Relaxed structures from a DFT study of the reaction O-H* + O-Al(NMe2)2* → (O)2Al(NMe2)* + HNMe2 (later ligand exchange; following O-H* + Al(NMe2)3 → O-Al(NMe2)2* + HNMe2; the grafted Al is bonded to one O and one OH of the surface) on amorphous SiO2 with 4.1 OH per nm²

They can include metastable forms, forms that only their symmetry keeps from distorting, and reference structures, such as a clean host or a free molecule. Many lattices were held, and may come from another functional. Learned potentials proposed many of the starting structures, and made any amorphous part.

A slab (1 Al, 4 C, 23 H, 2 N, 60 O and 29 Si atoms), relaxed in r2SCAN+rVV10 with the first 34 atoms held:
119
Lattice="12.0481 0 0 -0.1842 12.0409 0 0 0 27.5" pbc="T T F"
H 6.495 8.504 6
H 1.397 2.37 6.221
H 5.891 4.253 6.189
H 11.44 11.547 6.235
O 0.269 11.591 6.618
O 0.771 2.226 6.933
O 8.161 3.645 7.092
H 10.633 4.226 7.212
Si 6.606 3.958 7.436
Si 6.571 8.685 7.449
Si 0.771 0.764 7.654
O 7.192 10.182 7.743
H 2.94 4.14 7.884
Si 9.444 3.98 8.027
O 5.941 2.668 8.148
O 7.549 7.546 8.092
O 5.076 8.57 8.086
O 2.237 0.405 8.21
O 6.488 5.182 8.481
O 9.145 0.083 8.704
O 11.695 0.874 8.784
O 9.067 5.368 8.81
O 3.884 10.753 8.875
O 9.703 2.679 8.951
Si 7.654 6.183 8.968
Si 7.948 10.878 9
Si 3.326 0.06 9.347
Si 10.2 1.178 9.301
Si 4.285 9.267 9.312
O 8.806 9.659 9.647
O 2.968 8.441 9.835
O 6.863 11.426 10.101
O 5.329 9.28 10.562
O 2.308 11.819 10.685
Si 3.004 4.286 9.332
O 2.974 5.881 9.471
O 4.476 1.167 9.666
Si 5.369 2.524 9.683
O 4.386 3.759 9.986
O 1.811 3.541 10.145
O 7.295 6.446 10.517
Si 2.84 7.019 10.581
O 10.32 1.07 10.902
O 6.504 2.653 10.874
Si 9.226 9.491 11.205
O 1.407 6.788 11.306
O 10.729 9.962 11.469
O 11.734 3.229 11.555
O 4.146 7.019 11.563
Si 1.305 3.274 11.667
O 9.008 7.979 11.699
Si 7.104 11.474 11.71
O 9.045 3.171 11.776
Si 10.448 2.332 11.919
Si 7.647 7.134 11.92
Si 4.948 8.403 11.908
O 7.9 0.865 12.085
Si 7.612 2.443 12.055
O 8.229 10.396 12.095
Si 2.018 0.254 12.152
O 1.955 1.886 12.236
O 0.345 11.743 12.369
O 6.408 8.029 12.483
O 1.708 4.54 12.621
O 5.864 11.247 12.727
Si 1.171 6.079 12.758
Si 11.482 10.495 12.797
O 3.941 9.228 12.854
O 7.944 6.07 13.088
O 11.703 6.085 13.343
O 0.274 9.228 13.328
O 2.757 11.584 13.284
O 10.688 1.772 13.404
O 7.287 2.778 13.64
O 1.974 7.094 13.754
O 10.434 11.115 13.885
Si 3.34 10.229 13.978
Si 1.156 8.365 14.395
Si 5.938 11.242 14.38
Si 10.376 0.586 14.457
H 7.658 4.309 14.604
Si 8.177 6.465 14.65
O 8.801 0.728 14.8
H 8.025 10.57 14.768
O 6.256 0.714 14.906
Si 7.513 1.727 14.944
Si 11.227 6.4 14.899
O 9.691 6.938 14.883
O 2.264 9.432 14.903
O 7.124 10.248 14.903
O 4.558 10.649 14.941
H 7.143 8.432 15.174
O 7.878 4.966 15.308
O 7.131 7.466 15.313
O 0.107 7.668 15.418
O 11.347 0.732 15.738
O 11.348 5.077 15.779
H 11.539 1.616 16.065
O 7.626 2.578 16.261
H 5.381 5.394 16.282
H 10.596 4.789 16.431
Al 7.882 4.134 16.995
C 5.367 5.438 17.375
H 10.022 2.264 17.544
N 9.603 4.329 17.635
H 5.197 6.491 17.65
H 4.492 4.862 17.721
N 6.603 4.934 17.937
H 11.416 3.284 17.995
C 10.329 3.15 18.107
H 9.287 6.345 18.184
H 10.948 5.767 18.426
C 9.888 5.485 18.493
H 10.138 2.946 19.171
C 6.587 4.982 19.383
H 9.666 5.284 19.549
H 5.735 4.421 19.801
H 7.499 4.545 19.802
H 6.509 6.014 19.76

A slab (1 Al, 4 C, 23 H, 2 N, 60 O and 29 Si atoms), relaxed in r2SCAN+rVV10 with the first 34 atoms held:
119
Lattice="12.0481 0 0 -0.1842 12.0409 0 0 0 27.5" pbc="T T F"
H 6.495 8.504 6
H 1.397 2.37 6.221
H 5.891 4.253 6.189
H 11.44 11.547 6.235
O 0.269 11.591 6.618
O 0.771 2.226 6.933
O 8.161 3.645 7.092
H 10.633 4.226 7.212
Si 6.606 3.958 7.436
Si 6.571 8.685 7.449
Si 0.771 0.764 7.654
O 7.192 10.182 7.743
H 2.94 4.14 7.884
Si 9.444 3.98 8.027
O 5.941 2.668 8.148
O 7.549 7.546 8.092
O 5.076 8.57 8.086
O 2.237 0.405 8.21
O 6.488 5.182 8.481
O 9.145 0.083 8.704
O 11.695 0.874 8.784
O 9.067 5.368 8.81
O 3.884 10.753 8.875
O 9.703 2.679 8.951
Si 7.654 6.183 8.968
Si 7.948 10.878 9
Si 3.326 0.06 9.347
Si 10.2 1.178 9.301
Si 4.285 9.267 9.312
O 8.806 9.659 9.647
O 2.968 8.441 9.835
O 6.863 11.426 10.101
O 5.329 9.28 10.562
O 2.308 11.819 10.685
Si 3.005 4.286 9.332
O 2.975 5.881 9.471
O 4.477 1.167 9.667
Si 5.369 2.523 9.684
O 4.386 3.759 9.986
O 1.811 3.542 10.146
O 7.295 6.445 10.517
Si 2.841 7.019 10.581
O 10.319 1.07 10.902
O 6.503 2.653 10.876
Si 9.225 9.49 11.205
O 1.408 6.79 11.306
O 10.729 9.96 11.467
O 11.733 3.229 11.554
O 4.146 7.02 11.564
Si 1.304 3.275 11.667
O 9.007 7.978 11.7
Si 7.104 11.474 11.711
O 9.045 3.171 11.776
Si 10.448 2.332 11.919
Si 7.646 7.133 11.92
Si 4.949 8.404 11.909
O 7.901 0.865 12.083
Si 7.613 2.442 12.057
O 8.229 10.396 12.096
Si 2.017 0.255 12.152
O 1.955 1.887 12.236
O 0.344 11.745 12.365
O 6.408 8.028 12.484
O 1.705 4.541 12.622
O 5.866 11.248 12.728
Si 1.169 6.081 12.758
Si 11.484 10.494 12.793
O 3.941 9.229 12.854
O 7.941 6.068 13.088
O 11.7 6.093 13.338
O 0.281 9.229 13.32
O 2.755 11.585 13.284
O 10.689 1.771 13.404
O 7.292 2.775 13.643
O 1.973 7.092 13.756
O 10.437 11.112 13.884
Si 3.34 10.231 13.978
Si 1.157 8.367 14.392
Si 5.939 11.241 14.381
Si 10.379 0.582 14.455
H 7.676 4.301 14.605
Si 8.177 6.461 14.651
O 8.803 0.721 14.798
H 8.023 10.559 14.766
O 6.258 0.713 14.91
Si 7.518 1.723 14.945
Si 11.223 6.408 14.894
O 9.688 6.948 14.879
O 2.264 9.434 14.903
O 7.121 10.243 14.905
O 4.557 10.651 14.941
H 7.136 8.419 15.185
O 7.897 4.958 15.308
O 7.125 7.453 15.32
O 0.103 7.674 15.414
O 11.35 0.732 15.736
O 11.345 5.083 15.771
H 11.56 1.618 16.043
O 7.638 2.573 16.262
H 5.342 5.187 16.26
H 10.597 4.794 16.429
Al 7.897 4.128 17
C 5.35 5.348 17.342
H 10.062 2.273 17.54
H 5.172 6.422 17.508
N 9.619 4.334 17.635
H 4.491 4.8 17.765
N 6.603 4.918 17.93
H 11.447 3.31 17.981
C 10.362 3.162 18.102
H 9.278 6.344 18.194
H 10.953 5.794 18.406
C 9.9 5.493 18.49
H 10.181 2.956 19.166
C 6.598 5.08 19.367
H 9.699 5.286 19.55
H 6.495 6.138 19.661
H 5.764 4.534 19.838
H 7.525 4.703 19.808

A slab (1 Al, 4 C, 23 H, 2 N, 60 O and 29 Si atoms), relaxed in r2SCAN+rVV10 with the first 34 atoms held:
119
Lattice="12.0481 0 0 -0.1842 12.0409 0 0 0 27.5" pbc="T T F"
H 6.495 8.504 6
H 1.397 2.37 6.221
H 5.891 4.253 6.189
H 11.44 11.547 6.235
O 0.269 11.591 6.618
O 0.771 2.226 6.933
O 8.161 3.645 7.092
H 10.633 4.226 7.212
Si 6.606 3.958 7.436
Si 6.571 8.685 7.449
Si 0.771 0.764 7.654
O 7.192 10.182 7.743
H 2.94 4.14 7.884
Si 9.444 3.98 8.027
O 5.941 2.668 8.148
O 7.549 7.546 8.092
O 5.076 8.57 8.086
O 2.237 0.405 8.21
O 6.488 5.182 8.481
O 9.145 0.083 8.704
O 11.695 0.874 8.784
O 9.067 5.368 8.81
O 3.884 10.753 8.875
O 9.703 2.679 8.951
Si 7.654 6.183 8.968
Si 7.948 10.878 9
Si 3.326 0.06 9.347
Si 10.2 1.178 9.301
Si 4.285 9.267 9.312
O 8.806 9.659 9.647
O 2.968 8.441 9.835
O 6.863 11.426 10.101
O 5.329 9.28 10.562
O 2.308 11.819 10.685
Si 3.002 4.286 9.333
O 2.976 5.882 9.472
O 4.478 1.166 9.667
Si 5.37 2.524 9.685
O 4.384 3.756 9.987
O 1.806 3.548 10.148
O 7.292 6.452 10.515
Si 2.842 7.019 10.583
O 10.322 1.068 10.902
O 6.507 2.658 10.875
Si 9.226 9.489 11.204
O 1.413 6.793 11.314
O 10.732 9.96 11.451
O 11.736 3.222 11.569
O 4.148 7.022 11.564
Si 1.306 3.279 11.673
O 9.006 7.979 11.701
Si 7.105 11.473 11.709
O 9.054 3.163 11.794
Si 10.454 2.319 11.933
Si 7.643 7.135 11.919
Si 4.949 8.405 11.91
Si 2.02 0.263 12.149
O 7.903 0.864 12.071
Si 7.615 2.44 12.057
O 8.233 10.397 12.098
O 1.965 1.892 12.233
O 0.344 11.754 12.356
O 6.408 8.034 12.488
O 1.709 4.545 12.624
O 5.87 11.25 12.731
Si 1.174 6.083 12.766
Si 11.499 10.488 12.77
O 3.94 9.233 12.854
O 7.933 6.064 13.081
O 11.706 6.107 13.343
O 0.318 9.231 13.275
O 2.755 11.593 13.283
O 10.701 1.742 13.411
O 7.287 2.759 13.645
O 1.983 7.093 13.764
O 10.459 11.082 13.884
Si 3.34 10.238 13.975
Si 1.166 8.375 14.376
Si 5.94 11.233 14.385
Si 10.373 0.556 14.451
H 7.704 4.282 14.594
Si 8.19 6.443 14.642
H 8.013 10.49 14.685
O 8.789 0.675 14.756
O 9.688 6.978 14.85
O 6.259 0.701 14.926
Si 7.528 1.701 14.939
Si 11.225 6.433 14.899
O 2.259 9.45 14.902
O 7.111 10.216 14.898
O 4.553 10.653 14.944
H 7.11 8.365 15.211
O 7.963 4.933 15.29
O 7.125 7.4 15.349
O 0.091 7.725 15.398
O 11.296 0.826 15.749
O 11.356 5.145 15.809
H 11.487 0.102 16.347
O 7.686 2.537 16.261
H 10.589 4.831 16.471
Al 7.889 4.1 16.991
H 4.444 4.513 17.237
H 5.311 2.964 17.286
H 10.154 2.414 17.596
N 9.609 4.453 17.599
C 5.189 3.922 17.797
N 6.457 4.619 17.916
H 9.376 6.528 17.944
H 5.563 6.531 18.104
C 10.291 3.305 18.212
H 11.369 3.5 18.282
C 9.812 5.647 18.427
H 10.885 5.84 18.553
C 6.283 5.874 18.617
H 7.223 6.424 18.695
H 4.754 3.715 18.788
H 9.919 3.094 19.226
H 9.365 5.548 19.426
H 5.906 5.716 19.64

A slab (1 Al, 4 C, 23 H, 2 N, 60 O and 29 Si atoms), relaxed in r2SCAN+rVV10 with the first 34 atoms held:
119
Lattice="12.0481 0 0 -0.1842 12.0409 0 0 0 27.5" pbc="T T F"
H 6.495 8.504 6
H 1.397 2.37 6.221
H 5.891 4.253 6.189
H 11.44 11.547 6.236
O 0.269 11.59 6.618
O 0.771 2.226 6.933
O 8.161 3.645 7.092
H 10.634 4.226 7.212
Si 6.606 3.958 7.436
Si 6.571 8.685 7.449
Si 0.771 0.764 7.654
O 7.192 10.182 7.744
H 2.94 4.14 7.884
Si 9.444 3.98 8.027
O 5.941 2.668 8.148
O 7.549 7.546 8.092
O 5.076 8.57 8.086
O 2.237 0.405 8.21
O 6.488 5.182 8.481
O 9.145 0.083 8.704
O 11.695 0.874 8.784
O 9.067 5.368 8.81
O 3.884 10.753 8.875
O 9.703 2.679 8.951
Si 7.654 6.183 8.968
Si 7.948 10.878 9
Si 3.326 0.06 9.346
Si 10.2 1.178 9.301
Si 4.285 9.267 9.312
O 8.806 9.659 9.647
O 2.968 8.441 9.835
O 6.863 11.426 10.101
O 5.329 9.28 10.562
O 2.308 11.819 10.685
Si 3.001 4.297 9.33
O 2.996 5.893 9.459
O 4.472 1.167 9.667
Si 5.362 2.526 9.671
O 4.37 3.751 9.988
O 1.795 3.593 10.164
O 7.323 6.428 10.534
Si 2.85 7.021 10.576
O 6.519 2.679 10.813
O 10.393 1.113 10.899
Si 9.202 9.485 11.216
O 1.415 6.79 11.295
O 10.691 10.015 11.49
O 11.748 3.283 11.621
O 4.141 7.025 11.576
Si 1.317 3.319 11.691
O 9.007 7.973 11.715
Si 7.132 11.518 11.703
O 9.065 3.214 11.765
O 8.014 0.897 11.883
Si 10.457 2.37 11.924
Si 4.967 8.398 11.907
Si 7.635 2.45 11.977
Si 7.664 7.091 11.962
Si 2.026 0.287 12.143
O 8.195 10.382 12.112
O 1.979 1.922 12.234
O 0.348 11.798 12.388
O 6.413 8.004 12.491
O 1.73 4.578 12.66
Si 1.192 6.123 12.765
O 3.976 9.269 12.834
Si 11.456 10.565 12.8
O 5.921 11.409 12.776
O 7.938 6.048 13.156
O 0.272 9.305 13.318
O 2.784 11.636 13.274
O 10.668 1.789 13.417
O 11.73 6.156 13.355
O 7.162 2.721 13.497
O 1.994 7.169 13.733
O 10.42 11.186 13.911
Si 3.382 10.277 13.951
H 5.847 4.605 14.221
Si 10.101 0.628 14.385
H 4.554 3.4 14.365
Si 1.185 8.451 14.362
Si 5.975 11.283 14.426
O 8.511 0.733 14.504
H 8.008 10.398 14.586
Si 8.254 6.454 14.72
O 9.705 7.207 14.71
Si 7.272 1.894 14.926
C 5.248 4.035 14.929
Si 11.196 6.61 14.852
O 2.286 9.51 14.879
O 7.113 10.215 14.899
O 4.582 10.658 14.938
O 6.169 0.704 15.101
H 7.04 8.34 15.145
O 7.119 7.396 15.368
O 0.148 7.784 15.413
H 4.662 4.729 15.54
O 8.374 5.123 15.595
N 6.112 3.211 15.801
O 10.619 0.968 15.912
O 11.229 5.348 15.865
H 10.338 4.996 16.014
H 11.539 1.207 16.053
O 8.294 2.408 16.258
H 4.461 1.999 16.375
H 9.175 1.988 16.357
Al 7.593 4.05 16.678
C 5.253 2.589 16.841
H 5.838 1.918 17.474
H 4.81 3.365 17.472
H 7.803 6.536 18.013
N 7.609 4.472 18.397
C 7.704 5.847 18.856
H 7.455 2.508 19.14
H 6.81 6.146 19.425
C 7.458 3.543 19.496
H 8.573 5.991 19.517
H 6.523 3.707 20.055
H 8.285 3.638 20.216

A slab (1 Al, 4 C, 23 H, 2 N, 60 O and 29 Si atoms), relaxed in r2SCAN+rVV10 with the first 34 atoms held:
119
Lattice="12.0481 0 0 -0.1842 12.0409 0 0 0 27.5" pbc="T T F"
H 6.495 8.504 6
H 1.397 2.37 6.221
H 5.891 4.253 6.189
H 11.44 11.547 6.236
O 0.269 11.59 6.618
O 0.771 2.226 6.933
O 8.161 3.645 7.092
H 10.634 4.226 7.212
Si 6.606 3.958 7.436
Si 6.571 8.685 7.449
Si 0.771 0.764 7.654
O 7.192 10.182 7.744
H 2.94 4.14 7.884
Si 9.444 3.98 8.027
O 5.941 2.668 8.148
O 7.549 7.546 8.092
O 5.076 8.57 8.086
O 2.237 0.405 8.21
O 6.488 5.182 8.481
O 9.145 0.083 8.704
O 11.695 0.874 8.784
O 9.067 5.368 8.81
O 3.884 10.753 8.875
O 9.703 2.679 8.951
Si 7.654 6.183 8.968
Si 7.948 10.878 9
Si 3.326 0.06 9.346
Si 10.2 1.178 9.301
Si 4.285 9.267 9.312
O 8.806 9.659 9.647
O 2.968 8.441 9.835
O 6.863 11.426 10.101
O 5.329 9.28 10.562
O 2.308 11.819 10.685
Si 3.002 4.295 9.337
O 2.992 5.889 9.487
O 4.473 1.165 9.667
Si 5.365 2.521 9.673
O 4.375 3.747 9.992
O 1.796 3.585 10.167
O 7.343 6.406 10.547
Si 2.845 7.028 10.595
O 6.53 2.648 10.818
O 10.343 1.052 10.898
Si 9.205 9.47 11.212
O 1.411 6.801 11.32
O 10.717 9.949 11.455
O 11.734 3.217 11.603
O 4.129 7.046 11.599
Si 1.303 3.302 11.689
O 9.011 7.962 11.717
Si 7.118 11.496 11.707
O 9.071 3.162 11.796
Si 10.453 2.299 11.921
Si 4.968 8.415 11.92
O 7.958 0.878 12.045
Si 7.61 2.452 12.018
Si 7.665 7.088 11.979
Si 2.008 0.283 12.134
O 8.218 10.392 12.099
O 1.97 1.914 12.24
O 0.322 11.791 12.327
O 6.422 8.026 12.463
O 1.674 4.565 12.662
Si 11.508 10.5 12.742
O 5.86 11.344 12.715
Si 1.164 6.117 12.779
O 4 9.275 12.888
O 7.92 6.109 13.231
O 0.391 9.284 13.24
O 2.723 11.617 13.281
O 10.684 1.711 13.414
O 11.692 6.178 13.352
O 7.173 2.792 13.539
O 1.99 7.118 13.775
O 10.492 11.075 13.889
Si 3.378 10.295 13.975
Si 1.208 8.432 14.366
Si 5.943 11.408 14.367
Si 10.352 0.519 14.471
H 9.898 3.141 14.566
O 8.776 0.648 14.832
Si 8.112 6.646 14.79
O 6.338 0.862 14.886
Si 7.653 1.904 14.864
Si 11.184 6.588 14.875
O 9.676 7.14 14.86
O 2.311 9.488 14.912
O 7.116 10.42 14.915
O 4.552 10.826 14.937
H 7.976 10.865 14.937
H 7.184 8.76 14.964
O 9.146 3.054 15.163
O 7.12 7.82 15.217
O 0.106 7.828 15.388
H 5.602 3.835 15.712
O 11.186 0.763 15.842
O 11.358 5.264 15.775
O 7.812 5.466 15.815
H 0.008 0.365 15.922
H 5.107 2.286 16.443
N 7.195 2.675 16.482
C 5.784 3.137 16.529
Al 8.531 4.084 16.455
H 10.794 5.072 16.58
H 6.768 0.841 17.479
H 8.474 1.343 17.54
H 5.61 3.652 17.478
C 7.44 1.698 17.576
H 10.729 2.555 17.596
N 9.69 4.377 17.805
C 10.548 3.331 18.345
H 8.828 6.223 18.339
H 7.268 2.183 18.541
H 11.524 3.741 18.641
C 9.464 5.446 18.771
H 10.414 5.912 19.069
H 10.11 2.857 19.238
H 8.982 5.077 19.69

A slab (1 Al, 4 C, 23 H, 2 N, 60 O and 29 Si atoms), relaxed in r2SCAN+rVV10 with the first 34 atoms held:
119
Lattice="12.0481 0 0 -0.1842 12.0409 0 0 0 27.5" pbc="T T F"
H 6.495 8.504 6
H 1.397 2.37 6.221
H 5.891 4.253 6.189
H 11.44 11.547 6.236
O 0.269 11.59 6.618
O 0.771 2.226 6.933
O 8.161 3.645 7.092
H 10.634 4.226 7.212
Si 6.606 3.958 7.436
Si 6.571 8.685 7.449
Si 0.771 0.764 7.654
O 7.192 10.182 7.744
H 2.94 4.14 7.884
Si 9.444 3.98 8.027
O 5.941 2.668 8.148
O 7.549 7.546 8.092
O 5.076 8.57 8.086
O 2.237 0.405 8.21
O 6.488 5.182 8.481
O 9.145 0.083 8.704
O 11.695 0.874 8.784
O 9.067 5.368 8.81
O 3.884 10.753 8.875
O 9.703 2.679 8.951
Si 7.654 6.183 8.968
Si 7.948 10.878 9
Si 3.326 0.06 9.346
Si 10.2 1.178 9.301
Si 4.285 9.267 9.312
O 8.806 9.659 9.647
O 2.968 8.441 9.835
O 6.863 11.426 10.101
O 5.329 9.28 10.562
O 2.308 11.819 10.685
Si 3.015 4.294 9.336
O 3.01 5.889 9.479
O 4.474 1.165 9.666
Si 5.374 2.516 9.679
O 4.385 3.746 9.993
O 1.808 3.588 10.171
O 7.332 6.391 10.55
Si 2.855 7.025 10.588
O 6.531 2.637 10.833
O 10.342 1.035 10.894
Si 9.201 9.466 11.211
O 1.417 6.792 11.303
O 10.715 9.933 11.473
O 11.734 3.209 11.58
O 4.133 7.046 11.597
Si 1.301 3.299 11.684
O 9.003 7.951 11.69
Si 7.117 11.497 11.708
O 9.078 3.155 11.773
Si 10.454 2.292 11.9
Si 4.966 8.419 11.92
Si 7.616 2.453 12.038
Si 7.657 7.088 11.974
Si 1.999 0.274 12.134
O 7.957 0.875 12.069
O 8.215 10.389 12.096
O 1.957 1.906 12.24
O 0.316 11.774 12.333
O 6.421 8.034 12.46
O 1.654 4.562 12.666
O 5.85 11.337 12.7
Si 1.159 6.121 12.764
Si 11.491 10.493 12.763
O 3.997 9.272 12.889
O 7.906 6.143 13.257
O 11.683 6.208 13.318
O 0.364 9.28 13.292
O 2.71 11.609 13.284
O 10.691 1.704 13.394
O 7.229 2.836 13.557
O 1.995 7.116 13.759
O 10.469 11.086 13.897
Si 3.383 10.296 13.978
H 9.936 2.999 14.386
Si 1.217 8.416 14.381
Si 5.943 11.448 14.352
Si 10.359 0.535 14.484
O 9.682 7.419 14.663
O 6.352 0.903 14.829
Si 11.107 6.664 14.804
Si 8.162 6.779 14.772
O 8.809 0.713 14.909
Si 7.665 1.972 14.923
O 2.323 9.475 14.918
O 7.116 10.457 14.909
O 4.556 10.848 14.928
H 7.115 8.801 15
H 7.973 10.903 14.959
O 9.273 3.123 15.083
O 7.081 7.854 15.241
O 0.138 7.766 15.411
H 6.1 4.237 15.617
O 10.938 5.36 15.726
H 0.099 0.363 15.81
O 11.28 0.778 15.807
O 8.136 5.611 15.867
Al 9.432 4.535 16.09
H 5.127 2.862 16.212
C 6.01 3.49 16.404
N 7.238 2.68 16.488
H 6.116 1.067 17.333
H 5.856 4.022 17.35
H 7.871 0.929 17.508
C 7.038 1.64 17.504
H 11.127 2.628 17.617
N 9.81 4.241 17.983
H 9.502 2.171 18.136
H 10.588 4.89 18.114
C 10.311 2.88 18.294
H 6.968 2.093 18.502
H 8.418 5.682 18.638
H 7.852 4.009 18.685
C 8.704 4.658 18.876
H 10.651 2.827 19.332
H 9.008 4.579 19.924

A slab (1 Al, 2 C, 16 H, 1 N, 60 O and 29 Si atoms), relaxed in r2SCAN+rVV10 with the first 34 atoms held:
109
Lattice="12.0481 0 0 -0.1842 12.0409 0 0 0 27.5" pbc="T T F"
H 6.495 8.504 6
H 1.397 2.37 6.221
H 5.891 4.253 6.189
H 11.44 11.547 6.236
O 0.269 11.59 6.618
O 0.771 2.226 6.933
O 8.161 3.645 7.092
H 10.634 4.226 7.212
Si 6.606 3.958 7.436
Si 6.571 8.685 7.449
Si 0.771 0.764 7.654
O 7.192 10.182 7.744
H 2.94 4.14 7.884
Si 9.444 3.98 8.027
O 5.941 2.668 8.148
O 7.549 7.546 8.092
O 5.076 8.57 8.086
O 2.237 0.405 8.21
O 6.488 5.182 8.481
O 9.145 0.083 8.704
O 11.695 0.874 8.784
O 9.067 5.368 8.81
O 3.884 10.753 8.875
O 9.703 2.679 8.951
Si 7.654 6.183 8.968
Si 7.948 10.878 9
Si 3.326 0.06 9.346
Si 10.2 1.178 9.301
Si 4.285 9.267 9.312
O 8.806 9.659 9.647
O 2.968 8.441 9.835
O 6.863 11.426 10.101
O 5.329 9.28 10.562
O 2.308 11.819 10.685
Si 3.01 4.293 9.33
O 2.989 5.889 9.458
O 4.471 1.167 9.662
Si 5.364 2.52 9.672
O 4.387 3.757 9.988
O 1.813 3.569 10.154
O 7.327 6.408 10.541
Si 2.843 7.018 10.574
O 6.521 2.631 10.825
O 10.34 1.085 10.903
Si 9.21 9.476 11.212
O 1.405 6.783 11.291
O 10.704 9.977 11.499
O 11.736 3.26 11.552
O 4.138 7.018 11.567
Si 1.306 3.297 11.673
O 9.004 7.963 11.702
Si 7.11 11.485 11.701
O 9.046 3.179 11.758
Si 10.453 2.356 11.912
Si 4.955 8.395 11.904
Si 7.614 2.444 12.014
Si 7.657 7.094 11.963
Si 2.018 0.268 12.15
O 7.937 0.865 12.07
O 8.202 10.378 12.099
O 1.954 1.902 12.23
O 0.345 11.762 12.387
O 6.407 8.012 12.472
O 1.707 4.56 12.64
O 5.851 11.291 12.697
Si 1.182 6.108 12.759
O 3.954 9.24 12.843
Si 11.447 10.54 12.82
O 7.937 6.103 13.204
O 2.777 11.61 13.276
O 10.702 1.817 13.405
O 11.725 6.126 13.368
O 0.245 9.285 13.38
O 7.189 2.787 13.55
O 1.989 7.154 13.72
O 10.378 11.19 13.881
Si 3.371 10.254 13.961
Si 5.947 11.286 14.344
Si 1.186 8.42 14.391
Si 10.345 0.661 14.473
H 8.077 10.603 14.565
Si 8.232 6.642 14.736
O 9.738 7.254 14.727
O 8.785 0.899 14.844
O 7.187 10.357 14.848
O 6.217 0.751 14.88
Si 7.436 1.81 14.869
Si 11.193 6.577 14.865
O 2.297 9.475 14.898
O 4.595 10.652 14.927
H 7.17 8.664 15.038
O 7.169 7.715 15.265
O 0.183 7.708 15.447
H 3.465 3.755 15.5
H 3.876 6.209 15.454
O 8.157 5.379 15.731
O 11.313 0.753 15.76
O 11.135 5.289 15.843
Al 6.847 4.354 16.084
H 10.234 5.043 16.096
H 11.407 1.596 16.21
O 7.368 2.735 16.159
H 4.623 2.703 16.337
N 5.154 4.751 16.293
C 4.536 6.068 16.323
H 5.288 6.856 16.307
C 4.156 3.691 16.354
H 3.921 6.185 17.227
H 3.559 3.769 17.273

A slab (1 Al, 2 C, 16 H, 1 N, 60 O and 29 Si atoms), relaxed in r2SCAN+rVV10 with the first 34 atoms held:
109
Lattice="12.0481 0 0 -0.1842 12.0409 0 0 0 27.5" pbc="T T F"
H 6.495 8.504 6
H 1.397 2.37 6.221
H 5.891 4.253 6.189
H 11.44 11.547 6.236
O 0.269 11.59 6.618
O 0.771 2.226 6.933
O 8.161 3.645 7.092
H 10.634 4.226 7.212
Si 6.606 3.958 7.436
Si 6.571 8.685 7.449
Si 0.771 0.764 7.654
O 7.192 10.182 7.744
H 2.94 4.14 7.884
Si 9.444 3.98 8.027
O 5.941 2.668 8.148
O 7.549 7.546 8.092
O 5.076 8.57 8.086
O 2.237 0.405 8.21
O 6.488 5.182 8.481
O 9.145 0.083 8.704
O 11.695 0.874 8.784
O 9.067 5.368 8.81
O 3.884 10.753 8.875
O 9.703 2.679 8.951
Si 7.654 6.183 8.968
Si 7.948 10.878 9
Si 3.326 0.06 9.346
Si 10.2 1.178 9.301
Si 4.285 9.267 9.312
O 8.806 9.659 9.647
O 2.968 8.441 9.835
O 6.863 11.426 10.101
O 5.329 9.28 10.562
O 2.308 11.819 10.685
Si 3.01 4.293 9.331
O 2.987 5.889 9.46
O 4.472 1.167 9.662
Si 5.365 2.52 9.673
O 4.387 3.757 9.988
O 1.812 3.57 10.156
O 7.329 6.411 10.541
Si 2.842 7.018 10.576
O 6.522 2.631 10.828
O 10.339 1.083 10.903
Si 9.21 9.476 11.211
O 1.405 6.788 11.294
O 10.703 9.982 11.491
O 11.736 3.256 11.553
O 4.139 7.017 11.566
Si 1.305 3.299 11.675
O 9.006 7.965 11.706
Si 7.109 11.484 11.699
O 9.048 3.174 11.769
Si 10.455 2.35 11.916
Si 4.956 8.394 11.903
Si 7.613 2.441 12.019
Si 7.659 7.093 11.965
Si 2.019 0.272 12.149
O 7.939 0.862 12.068
O 8.201 10.377 12.101
O 1.959 1.905 12.23
O 0.344 11.77 12.384
O 6.408 8.013 12.473
O 1.7 4.565 12.641
O 5.849 11.287 12.693
Si 1.177 6.111 12.761
O 3.951 9.238 12.841
Si 11.448 10.544 12.81
O 7.937 6.1 13.202
O 2.777 11.611 13.275
O 10.713 1.807 13.406
O 11.72 6.143 13.368
O 0.254 9.291 13.362
O 7.186 2.774 13.557
O 1.988 7.155 13.724
O 10.379 11.183 13.88
Si 3.371 10.255 13.958
Si 5.948 11.273 14.34
Si 1.185 8.425 14.382
Si 10.343 0.662 14.473
H 8.061 10.533 14.456
Si 8.225 6.621 14.743
O 9.73 7.236 14.743
O 8.779 0.876 14.837
O 7.191 10.338 14.828
O 6.217 0.734 14.884
Si 7.435 1.794 14.874
Si 11.196 6.583 14.873
O 2.291 9.483 14.897
O 4.596 10.643 14.926
H 7.156 8.641 15.041
O 7.161 7.694 15.275
O 0.172 7.737 15.442
H 3.459 3.723 15.509
H 3.864 6.184 15.48
O 11.314 0.904 15.74
O 8.142 5.352 15.724
O 11.201 5.314 15.868
Al 6.837 4.33 16.096
H 10.333 4.951 16.085
O 7.363 2.712 16.168
N 5.143 4.722 16.312
C 4.526 6.039 16.346
H 5.279 6.826 16.329
H 4.614 2.673 16.351
C 4.145 3.66 16.366
H 11.283 0.3 16.484
H 3.54 3.734 17.28
H 3.914 6.157 17.252
